Calculated properties

formula & space group & case & method & result \\
\hline
Cu2MgSnS4 & I-4 & +3% biaxial strain in the (001) plane & PBE & total energy per atom referenced to zero strain 7.390 meV/atom; ⟨σ∥⟩ (tension positive) 1.871 GPa \\
ferric oxide & R-3c & +1% uniaxial strain along [11-20] & rigid-ion Morse (force field) & total energy per atom referenced to zero strain 0.851 meV/atom; axial stress under uniaxial loading (tensile positive) 2.888 GPa \\